Simulation summary

Formula  Space group  System  Method  Remark  Result
Ir3Rh3Pt2Al8  Fmm2  Fmm2 ordered phase, 57% dissimilar pairs  r²SCAN+SOC  doubtful: it includes the strain energy of another functional's geometry  enthalpy of formation -1.04 eV/atom
Y4Au3Sb  I4/mmm  -  r2SCAN  without LO-TO splitting  maximum zone-center phonon frequency (no LO-TO splitting) 170 cm-1
Mg4Hf4Cu3AgCd4  P-43m  -  r2SCAN  doubtful  electronic DOS in a window of about ±0.4 eV centered on the Fermi energy 0.371 states/eV per atom
C2H4S2  Pna21  +2.25% shear strain between [010] and [100]  B3LYP  doubtful: the cell may not be fully relaxed  calculated E_g^dir 3.674 eV
Bi3SbSeTe5  R3m  -  GFN1-xTB (tight binding)  without LO-TO splitting  maximum zone-center phonon frequency (no LO-TO splitting) 215 cm-1
MnPt7  I4/mmm  -  PBEsol+DMFT  -  largest persistent d-electron local moment in the paramagnet 4.153 μ_B; largest instantaneous d-electron local moment 4.233 μ_B
Ag9Zn  Pmmm  -  r2SCAN  -  density 10.14 g/cc; ⟨d_NN⟩ 2.852 Å; ⟨d_NN⟩ (Zn site, 12-fold coordination) 2.854 Å
C2F3N  P2_1/c  P = 1.5 GPa  GAM  doubtful  hole effective mass (harmonic mean over directions) 5.791 mₑ
CuGaOSe  P3m1  at 2.5 GPa  r2SCAN  -  ΔV/V_0 -3.058 %
NiZnAs  Pmn2_1  -  PBEsol  -  volume 14.3 Å³ per atom
Pt3Ag5  Cmmm  -  LDA  -  electronic DOS in a window of about ±0.2 eV centered on the Fermi energy 0.479 states/eV per atom
TiW2CrN2  P4mm  -  r²SCAN+rVV10  -  electronic DOS in a window of about ±0.2 eV centered on the Fermi energy 0.328 states/eV per atom